{"formula": "minrecordite C₂CaO₆Zn", "xc": "r2SCAN meta-GGA", "highest Γ-point phonon frequency of the simulation cell [1/cm]": 1426, "alloy formation enthalpy from the R3̄c parent compounds CaCO₃ and ZnCO₃ [meV per atom]": 0.544}
{"formula": "Al₂AsP", "sg": "R3m", "case": "(112̄0)-oriented surface, 7.9 Å film", "xc": "DFT-LDA", "EA [eV]": 4.48}